DFT (PBEsol) run on TaZnGaMg (I-4m2) finished: direction-averaged ρλ = 10.85 10⁻¹⁶ Ω m², basal-plane ρλ = 13.56 10⁻¹⁶ Ω m², product of resistivity and electron mean free path along the c direction = 7.750 10⁻¹⁶ Ω m², ν_VRH = 0.292, longitudinal sound velocity vl (polycrystalline) = 4.571 km s⁻¹, aggregate shear-wave velocity VS = 2.476 km s⁻¹
DFT (PBEsol) run on Cu3Rh2Pt (P3m1), on the lattice of Ru3Rh2Pt finished: direction-averaged ρλ = 7.232 10⁻¹⁶ Ω m², basal-plane ρλ = 6.283 10⁻¹⁶ Ω m², product of resistivity and electron mean free path along the c direction = 10.37 10⁻¹⁶ Ω m²
DFT (PBEsol) run on PtW (P4/nmm) finished: direction-averaged ρλ = 9.408 10⁻¹⁶ Ω m², basal-plane ρλ = 7.252 10⁻¹⁶ Ω m², product of resistivity and electron mean free path along the c direction = 23.21 10⁻¹⁶ Ω m², ν_VRH = 0.346, longitudinal sound velocity vl (polycrystalline) = 4.596 km s⁻¹, aggregate shear-wave velocity VS = 2.228 km s⁻¹
DFT (PBEsol) run on Cu2GaTi (P4/mmm) finished: direction-averaged ρλ = 7.461 10⁻¹⁶ Ω m², basal-plane ρλ = 10.00 10⁻¹⁶ Ω m², product of resistivity and electron mean free path along the c direction = 4.948 10⁻¹⁶ Ω m², ν_VRH = 0.343, longitudinal sound velocity vl (polycrystalline) = 5.239 km s⁻¹, aggregate shear-wave velocity VS = 2.562 km s⁻¹
r2SCAN meta-GGA run on trigonal barium silicide (P-3m1), under biaxial strain of -0.75% in the (11-20) plane (remark: doubtful) finished: direction-averaged ρλ = 26.31 10⁻¹⁶ Ω m²
DFT (PBEsol) run on AgMoNi2 (I-4m2), keeping the MoRuNi2 lattice finished: direction-averaged ρλ = 9.799 10⁻¹⁶ Ω m², basal-plane ρλ = 7.929 10⁻¹⁶ Ω m², product of resistivity and electron mean free path along the c direction = 18.55 10⁻¹⁶ Ω m²
DFT (PBEsol) run on BaPdAgIn (R3m) finished: direction-averaged ρλ = 15.24 10⁻¹⁶ Ω m², basal-plane ρλ = 11.92 10⁻¹⁶ Ω m², product of resistivity and electron mean free path along the c direction = 34.33 10⁻¹⁶ Ω m², ν_VRH = 0.314, longitudinal sound velocity vl (polycrystalline) = 3.207 km s⁻¹, aggregate shear-wave velocity VS = 1.671 km s⁻¹
DFT (PBEsol) run on Ag2SrZn (R3m) finished: direction-averaged ρλ = 13.08 10⁻¹⁶ Ω m², basal-plane ρλ = 10.47 10⁻¹⁶ Ω m², product of resistivity and electron mean free path along the c direction = 26.17 10⁻¹⁶ Ω m², ν_VRH = 0.338, longitudinal sound velocity vl (polycrystalline) = 3.235 km s⁻¹, aggregate shear-wave velocity VS = 1.601 km s⁻¹
DFT (PBEsol) run on Si2VW (P-6m2) finished: direction-averaged ρλ = 10.55 10⁻¹⁶ Ω m², basal-plane ρλ = 10.01 10⁻¹⁶ Ω m², product of resistivity and electron mean free path along the c direction = 11.84 10⁻¹⁶ Ω m², ν_VRH = 0.361
DFT (PBEsol) run on Ba2InZn (P4/mmm) finished: direction-averaged ρλ = 20.88 10⁻¹⁶ Ω m², basal-plane ρλ = 26.84 10⁻¹⁶ Ω m², product of resistivity and electron mean free path along the c direction = 14.46 10⁻¹⁶ Ω m², ν_VRH = 0.233, longitudinal sound velocity vl (polycrystalline) = 2.925 km s⁻¹, aggregate shear-wave velocity VS = 1.726 km s⁻¹
DFT (PBEsol) run on CuRh2Ti (P4/mmm) finished: direction-averaged ρλ = 9.307 10⁻¹⁶ Ω m², basal-plane ρλ = 7.915 10⁻¹⁶ Ω m², product of resistivity and electron mean free path along the c direction = 14.36 10⁻¹⁶ Ω m², ν_VRH = 0.313, longitudinal sound velocity vl (polycrystalline) = 5.982 km s⁻¹, aggregate shear-wave velocity VS = 3.123 km s⁻¹
DFT (PBEsol) run on TaIr2Cu (I4/mmm) finished: direction-averaged ρλ = 9.240 10⁻¹⁶ Ω m², basal-plane ρλ = 12.50 10⁻¹⁶ Ω m², product of resistivity and electron mean free path along the c direction = 6.075 10⁻¹⁶ Ω m², ν_VRH = 0.323, longitudinal sound velocity vl (polycrystalline) = 4.939 km s⁻¹, aggregate shear-wave velocity VS = 2.523 km s⁻¹
DFT (PBEsol) run on MgMoZn2 (P4/mmm) finished: direction-averaged ρλ = 9.612 10⁻¹⁶ Ω m², basal-plane ρλ = 8.486 10⁻¹⁶ Ω m², product of resistivity and electron mean free path along the c direction = 13.08 10⁻¹⁶ Ω m², ν_VRH = 0.373, longitudinal sound velocity vl (polycrystalline) = 4.665 km s⁻¹, aggregate shear-wave velocity VS = 2.100 km s⁻¹
DFT (PBEsol) run on CdGaSc (P-6m2) finished: direction-averaged ρλ = 11.97 10⁻¹⁶ Ω m², basal-plane ρλ = 13.73 10⁻¹⁶ Ω m², product of resistivity and electron mean free path along the c direction = 9.525 10⁻¹⁶ Ω m², ν_VRH = 0.246, longitudinal sound velocity vl (polycrystalline) = 4.765 km s⁻¹, aggregate shear-wave velocity VS = 2.765 km s⁻¹
DFT (PBEsol) run on HfAu3 (I4/mmm) finished: direction-averaged ρλ = 11.40 10⁻¹⁶ Ω m², basal-plane ρλ = 9.919 10⁻¹⁶ Ω m², product of resistivity and electron mean free path along the c direction = 16.27 10⁻¹⁶ Ω m², ν_VRH = 0.379, longitudinal sound velocity vl (polycrystalline) = 3.637 km s⁻¹, aggregate shear-wave velocity VS = 1.606 km s⁻¹
DFT (PBEsol) run on TiPdNiSn (F-43m) finished: direction-averaged ρλ = 13.76 10⁻¹⁶ Ω m²